Simulation summary

Task: estimate the PBEsol result for V₃Pt₅ (#38).
Answer: formation energy -0.51 eV per atom

Task: estimate the vdW-DF-C09 result for MoWO6 (P-1) (remark: doubtful: it includes the strain energy of another functional's geometry).
Answer: formation energy -2.18 eV per atom

Q: What does HSE06 give for ZrTiTa2Sn2Te12 (P1) (remark: doubtful: it includes the strain energy of another functional's geometry)?
A: The formation energy is -0.47 eV per atom.

Q: What does WC give for Al₃B₂P₅ (#44) (remark: doubtful: it includes the strain energy of another functional's geometry)?
A: The formation energy is -0.36 eV per atom.

Q: What does PET-MAD-S 1.6 (machine-learned potential) give for BeTlBr₃ (#12)?
A: The formation energy is -1.24 eV per atom.

Task: estimate the r²SCAN result for Mg₆RhAg (#139).
Answer: formation energy -0.20 eV per atom

Q: What does r²SCAN+SOC give for Zr₂Ag₃ (#139) (remark: doubtful: it includes the strain energy of another functional's geometry)?
A: The formation energy is -0.07 eV per atom.

Task: estimate the r²SCAN result for RuCo₈ (#139) (remark: doubtful: it includes the strain energy of another functional's geometry).
Answer: formation energy 0.06 eV per atom

Task: estimate the PET-OMat-S (machine-learned potential) result for ordered Ag₂Te₀.₅Se₂.₅ (#87).
Answer: formation energy -0.04 eV per atom

Q: What does PBEsol give for Sb₂Ga₂O₄SeS (#107)?
A: The formation energy is -1.21 eV per atom.

Q: What does AM05 give for Sn₃Ge₃S₄Te₂ (#8) (remark: doubtful: it includes the strain energy of another functional's geometry)?
A: The formation energy is -0.32 eV per atom.

Task: estimate the r²SCAN+D3(BJ) result for Cd5Hg3O8 (P1).
Answer: formation energy -0.94 eV per atom

Q: What does MACE-MPA-0 (machine-learned potential) give for Hf₃Co₂Zn₃ (#189)?
A: The formation energy is -0.33 eV per atom.

Task: estimate the PET-MAD-S 1.6 (machine-learned potential) result for Y₃Rh₂AuIn₃ (#189).
Answer: formation energy -0.83 eV per atom

Q: What does r²SCAN give for FeCoSi (#62)?
A: The formation energy is -0.27 eV per atom.

Q: What does HSE06 give for Hf₂ZrSiC₄ (#156)?
A: The formation energy is -0.24 eV per atom.